DFT results

| crystal | space group | functional | conduction-band effective mass [m₀] |
|---|---|---|---|
| ScSn₂TaO₆ | Pmm2 | LAK | 0.37 |